Compound  Case  Theory  Remark  Result
cleavage of the Si-N bond in SiF$_3$-N(SiH$_3$)$_2$ (a Si3N4 model cluster) by aqueous F⁻  4 additional explicit H₂O, etchant at 1 mol L⁻¹, associative reaction path  r2SCAN-D4/SMD//B3LYP-D4  this method missed its lab check; ωB97M-V's Si-N barriers are far below those from measured etch rates  overall free-energy barrier ΔG‡ (25 °C, largest climb from the reactants or any earlier minimum) 39.0 kJ/mol; base-10 logarithm of the per-bond Eyring rate in s⁻¹ at 25 °C and an etchant concentration of 1 mol L⁻¹ 6.0
HCl-induced Ta–N bond rupture in the oxidized tantalum nitride surface model TaO(OH)$_2$-NHTaO(OH)$_2$ under aqueous conditions  with 3 extra waters treated explicitly, 1 mol L⁻¹ preassembled etchant, metal first coordinates the incoming group  r2SCAN-D4/SMD//B3LYP-D4  this method missed its lab check; the metal has fewer neighbors than in many solids, so may react far more easily than its film; the metal may hold too few waters; ωB97M-V's barriers on metals are below measured ones; forms with a further bridge, which can be much lower, were left out  overall free-energy barrier ΔG‡ (25 °C, largest climb from the reactants or any earlier minimum) 47.3 kJ/mol; base-10 logarithm of the per-bond Eyring rate in s⁻¹ at 25 °C and a pre-associated etchant concentration of 1 mol L⁻¹ 4.5